DFT results

With optB88-vdW, we obtain for a sheet of FeCoPI (+1% biaxial strain in its plane) (remark: doubtful) an energy relative to the unstrained cell of 2.081 meV/atom and a mean in-plane stress, positive in tension of 0.718 N/m.
With PET-MAD-S 1.6 (machine-learned potential), we obtain for PbHfO₃ in Ima2, no. 46 (+3% shear deformation between [001] and [010]) an energy relative to the unstrained cell of 2.101 meV/atom and a shear stress of 1.496 GPa.
Calculations on α-CO in P2₁3, no. 198 (uniaxial ε_[001] = -3.6%, ε⊥ = 0) with SevenNet-0+D3(BJ) (machine-learned potential) yield an energy relative to the unstrained cell of -1.551 meV/atom and a uniaxial stress, positive in tension of -0.461 GPa.
Calculations on Nb₂Ru₃Sn₂ in R3m, no. 160 (+1.5% shear deformation between [11̄00] and [112̄0]) with r2SCAN yield an energy relative to the unstrained cell of 1.101 meV/atom and a shear stress of 1.381 GPa.
With PET-OMat-S (machine-learned potential), we obtain for HgInAsSe in R3m, no. 160 (+3.38% shear deformation between [11̄00] and [112̄0]) an energy relative to the unstrained cell of 2.205 meV/atom and a shear stress of 0.712 GPa.
With r2SCAN+rVV10, we obtain for C2Cl2FNS in P212121 (+3.6% biaxial strain in the (001) plane) an energy relative to the unstrained cell of 1.909 meV/atom and a mean in-plane stress, positive in tension of 0.408 GPa.
With EAM (force field), we obtain for FeNi9Cu2 in P4/mmm (+1.2% uniaxial strain along [001]) an energy relative to the unstrained cell of 0.583 meV/atom and a uniaxial stress, positive in tension of 1.427 GPa.
With PET-OMAD-S (machine-learned potential), we obtain for Ni₂B in I4/mcm, no. 140 (+2.25% shear deformation between [001] and [100]) an energy relative to the unstrained cell of 1.214 meV/atom and a shear stress of 2.023 GPa.
Calculations on Zn₅HgSe₃Te₃ in P3m1, no. 156 (+6.75% shear deformation between [112̄0] and [11̄00]) with PET-MAD-S 1.6 (machine-learned potential) yield an energy relative to the unstrained cell of 8.541 meV/atom and a shear stress of 1.506 GPa.
With PBEsol, we obtain for Cs₄CdSc₂Cl₁₂ in R3̄m, no. 166 (+3.38% shear deformation between [112̄0] and [11̄00]) an energy relative to the unstrained cell of 1.246 meV/atom and a shear stress of 0.408 GPa.
Calculations on MgPb₄SSe₄ in I4/m, no. 87 ((001) biaxial strain, ε = -1%) with PET-OMAD-S (machine-learned potential) yield an energy relative to the unstrained cell of 2.372 meV/atom and a mean in-plane stress, positive in tension of -1.487 GPa.
With r2SCAN, we obtain for ordered Zr₀.₇₅Ti₀.₂₅O₂ in P4̄3m, no. 215 ((001) biaxial strain, ε = +1.2%) an energy relative to the unstrained cell of 3.893 meV/atom and a mean in-plane stress, positive in tension of 4.966 GPa.
With PBEsol, we obtain for Ag₃Sn in P6₃/mmc, no. 194 ((101̄0) in-plane biaxial strain of +1.6%, no out-of-plane cell relaxation) an energy relative to the unstrained cell of 6.029 meV/atom and a mean in-plane stress, positive in tension of 3.169 GPa.
With PBEsol, we obtain for Cu₂HgSnSe₂S₂ in Fmm2, no. 42 ((001) in-plane biaxial strain of +1.6%, no out-of-plane cell relaxation) an energy relative to the unstrained cell of 4.677 meV/atom and a mean in-plane stress, positive in tension of 2.155 GPa.
With r2SCAN+rVV10, we obtain for C4N5Se3 in P-1 (+2% biaxial strain in the (001) plane, other dimensions held) an energy relative to the unstrained cell of 1.837 meV/atom and a mean in-plane stress, positive in tension of 0.919 GPa.
Calculations on rhombohedral Bi in R3̄m, no. 166 (+1.5% [112̄0] uniaxial strain) with PBEsol yield an energy relative to the unstrained cell of 1.268 meV/atom and a uniaxial stress, positive in tension of 0.786 GPa.
Calculations on ordered PbS₀.₆₂₅Se₀.₁₂₅Te₀.₂₅ in P2/m, no. 10 (+4.5% [001] uniaxial strain) with PET-MAD-S 1.6 (machine-learned potential) yield an energy relative to the unstrained cell of 7.480 meV/atom and a uniaxial stress, positive in tension of 1.892 GPa.
Calculations on YNbSe₄ in C2/c, no. 15 ((100) in-plane biaxial strain of +2.25%, no out-of-plane cell relaxation) with r2SCAN yield an energy relative to the unstrained cell of 10.83 meV/atom and a mean in-plane stress, positive in tension of 3.028 GPa.
Calculations on V₃Ta₅ in P4/mmm, no. 123 ((001) biaxial strain, ε = +2%) with PET-OMat-S (machine-learned potential) yield an energy relative to the unstrained cell of 6.730 meV/atom and a mean in-plane stress, positive in tension of 3.188 GPa.
With PET-OMat-S (machine-learned potential), we obtain for MnO₂ in Pnnm, no. 58 ((001) biaxial strain, ε = +0.5%) an energy relative to the unstrained cell of 0.501 meV/atom and a mean in-plane stress, positive in tension of 1.623 GPa.
With PET-OMat-S (machine-learned potential), we obtain for Mg₂CoSn in P6₃/mmc, no. 194 ((0001) biaxial strain, ε = +0.5%) an energy relative to the unstrained cell of 0.514 meV/atom and a mean in-plane stress, positive in tension of 0.888 GPa.
With LDA, we obtain for BiS in P3̄m1, no. 164 (+3.6% shear deformation between [11̄00] and [0001]) an energy relative to the unstrained cell of 3.707 meV/atom and a shear stress of 1.296 GPa.
With PBEsol, we obtain for Sr₃Mg₂Ag₂Bi₄ in P3̄m1, no. 164 ((0001) biaxial strain, ε = -2.4%) an energy relative to the unstrained cell of 12.54 meV/atom and a mean in-plane stress, positive in tension of -2.813 GPa.
Calculations on CrAu3 in Pm-3m (+1% biaxial strain in the (001) plane) with PET-OMat-S (machine-learned potential) yield an energy relative to the unstrained cell of 0.671 meV/atom and a mean in-plane stress, positive in tension of 0.603 GPa.